Simulation summary

r2SCAN-D4//ωB97X-D3(BJ) predicts that gaseous TaCl (name: tantalum monochloride) (remark: not checked against measurements; not a one-electron transition, so may not be a spectrum's first strong band) has a negative-ion vertical detachment energy of 1.48 eV. ωB97M-V//ωB97X-D3(BJ) predicts that gaseous IrCp(OH2) (name: aqua(cyclopentadienyl)iridium) (remark: not checked against measurements) has a VDE of the anionic complex of weakly interacting fragments of 1.47 eV. ωB97M-V//ωB97X-D3(BJ) predicts that gaseous FeI2(CO)2 (name: dicarbonyldiiodoiron) (remark: not checked against measurements; probably a little low, as the bonds to iodine come out too short) has a negative-ion vertical detachment energy of 3.30 eV. PBE0-D3(BJ)//ωB97X-D3(BJ) gives gaseous Ta(NtBu)H (name: (tert-butylimido)hydridotantalum) (remark: not checked against measurements; lacks the spin-orbit correction) a negative-ion vertical detachment energy of 1.06 eV. r2SCAN-D4//ωB97X-D3(BJ) gives gaseous SiHMeCl2 (name: dichloro(methyl)silane) (remark: not checked against measurements; the ion is at best metastable) a negative-ion vertical detachment energy of 2.39 eV. B2GP-PLYP-D3(BJ)//ωB97X-D3(BJ) predicts that gaseous WF3 (name: tungsten trifluoride) (remark: not checked against measurements) has a negative-ion vertical detachment energy of 1.33 eV. PBE0-D3(BJ)//ωB97X-D3(BJ) predicts that gaseous WI (name: tungsten monoiodide) (remark: not checked against measurements; includes a large, rough spin-orbit shift; a ground state's spin is unsure; probably a little low, as the bonds to iodine come out too short) has a negative-ion vertical detachment energy of 1.50 eV. B2GP-PLYP-D3(BJ)//ωB97X-D3(BJ) predicts that gaseous GeMe2F2 (name: difluorodimethylgermane) (remark: not checked against measurements; the ion is at best metastable) has a negative-ion vertical detachment energy of 2.07 eV. PBE0-D3(BJ)//ωB97X-D3(BJ) predicts that gaseous HfH(NMe2) (name: (dimethylamido)hydridohafnium) (remark: not checked against measurements) has a negative-ion vertical detachment energy of 0.32 eV. ωB97M-V//ωB97X-D3(BJ) gives gaseous MnO3Cl (name: chlorotrioxomanganese) (remark: not checked against measurements; spin-contaminated) a negative-ion vertical detachment energy of 4.35 eV. ωB97M-V//ωB97X-D3(BJ) predicts that gaseous SbO2Br (name: bromodioxoantimony) (remark: not checked against measurements; spin-contaminated) has a negative-ion vertical detachment energy of 4.26 eV. r2SCAN-D4//ωB97X-D3(BJ) predicts that gaseous BCl2(OEt) (name: dichloro(ethoxy)borane) (remark: not checked against measurements; the ion is at best metastable) has a negative-ion vertical detachment energy of 1.70 eV. PBE0-D3(BJ)//ωB97X-D3(BJ) gives gaseous TaClBr2 (name: dibromochlorotantalum) (remark: not checked against measurements) a negative-ion vertical detachment energy of 1.91 eV. B2GP-PLYP-D3(BJ)//ωB97X-D3(BJ) gives gaseous HfMe(NMe2) (name: (dimethylamido)(methyl)hafnium) (remark: not checked against measurements; more diffuse functions might bind the anion more) a negative-ion vertical detachment energy of 0.20 eV. PBE0-D3(BJ)//ωB97X-D3(BJ) predicts that gaseous Mn(MeCp)(CO)2 (name: dicarbonyl(methylcyclopentadienyl)manganese) (remark: not checked against measurements) has a negative-ion vertical detachment energy of 1.54 eV. PBE0-D3(BJ)//ωB97X-D3(BJ) predicts that gaseous PhCOOH (name: benzoic acid) (remark: not checked against measurements) has a negative-ion vertical detachment energy of 0.51 eV.